First-principles data

amorphous In-Ga-Zn oxide (In:Ga:Zn = 2:1:2), Ga atom (neighbours O at 1.85, 1.85, 1.86 and 1.92 Å; nearest metal Zn at 3.03 Å; 2.94 Å from the defect) at interstitial H (charge 0; as H on metal; nearest metals Zn at 1.7 Å, Zn at 2.8 Å, Ga at 2.9 Å, In at 3.2 Å and In at 3.3 Å) by HSE06 on r²SCAN geometries (remark: a learned potential made the glass; the structure isn't a minimum in HSE06; this form is never the stable one in HSE06) => net s spin on the atom (in its PAW sphere) -0.001 electrons, net p spin on the atom (in its PAW sphere) -0.002 electrons, net d spin on the atom (in its PAW sphere) 0.000 electrons
amorphous 3:1:1 indium-gallium-zinc oxide, O atom (neighbours In at 2.07 Å (which has 4 O), In at 2.13 Å (4 O), In at 2.40 Å (6 O); 2.1 Å from the defect) at an O vacancy (charge +1; the missing O was bonded to 4 In; nearest metals In at 1.9 Å, In at 2.1 Å, In at 2.3 Å, In at 2.8 Å and Zn at 3.8 Å) by r2SCAN (remark: a learned potential made the glass; the structure isn't a minimum in HSE06; this form is never the stable one in HSE06) => net s spin on the atom (in its PAW sphere) 0.006 electrons, net p spin on the atom (in its PAW sphere) 0.071 electrons
amorphous 3:1:2 indium-gallium-zinc oxide, In atom (neighbours O at 2.12, 2.14, 2.14, 2.14, 2.33 and 2.41 Å; nearest metal In at 3.20 Å; 3.32 Å from the defect) at interstitial H (charge 0; as H on metal; nearest metals Zn at 1.9 Å, In at 2.1 Å, In at 2.4 Å, Zn at 2.8 Å and In at 3.3 Å) by HSE06 on r²SCAN geometries (remark: a learned potential made the glass; the structure isn't a minimum in HSE06; this form is never the stable one in HSE06) => net s spin on the atom (in its PAW sphere) -0.002 electrons, net p spin on the atom (in its PAW sphere) -0.001 electrons, net d spin on the atom (in its PAW sphere) 0.000 electrons
amorphous 1:3:6 indium-gallium-zinc oxide, In atom (neighbours O at 2.04, 2.06, 2.07 and 2.10 Å; H at 2.30 Å; nearest metal Zn at 3.21 Å; 2.3 Å from the defect) at interstitial H (charge 0; as H on metal; nearest metals Zn at 1.7 Å, In at 2.3 Å, Zn at 2.5 Å, Ga at 2.6 Å and Ga at 3.2 Å) by HSE06 on r²SCAN geometries (remark: a learned potential made the glass; the structure isn't a minimum in HSE06; this form is never the stable one in HSE06) => net s spin on the atom (in its PAW sphere) -0.008 electrons, net p spin on the atom (in its PAW sphere) -0.008 electrons, net d spin on the atom (in its PAW sphere) 0.003 electrons